The Ga_{Si}-Sn_{Si} associate in Si (charge 0, spin 1/2, about C3v symmetry, nucleus: Si with 3 Si at 2.34 to 2.36 Å and 1 Ga at 2.36 Å, 3.94 Å from the atom with the most spin, mean of 3 alike) was studied in DD-PBE0 on HSE06 geometries (remark: probably depends on the cell's size), where its net spin within the atom's Voronoi cell equals 0.022 electrons. Within PBEsol on HSE06 geometries, the Pt_{i} defect in alpha-quartz SiO2 [P3221, #154] (charge +1, spin 1/2, about C2 symmetry, nucleus: Si with 4 O at 1.59 to 1.68 Å, 2.92 Å from the atom with the most spin, mean of 2 alike) is found to have a net spin within the atom's Voronoi cell of 0.001 electrons. Within HSE, the Mo_{i} defect in monoclinic HfO2 (charge +3, spin 1/2, about C1 symmetry, nucleus: Hf with 7 O at 2.06 to 2.21 Å, 2.89 Å from the atom with the most spin) is found to have a net spin within the atom's Voronoi cell of 0.045 electrons, a p-projected spin magnetization within the atom's PAW sphere of 0.001 electrons and a Nd↑ − Nd↓ in the atom's PAW sphere of 0.032 electrons. Within PBEsol on HSE06 geometries, the Mn_{Si} defect in 4H-SiC (4H polytype, charge 0, spin 3/2, on the hexagonal site of Si, about C3v symmetry, nucleus: Mn with 4 C at 1.96 to 2.00 Å, part of the defect and with the most spin) (remark: may be spin-contaminated) is found to have a net spin within the atom's Voronoi cell of 2.745 electrons.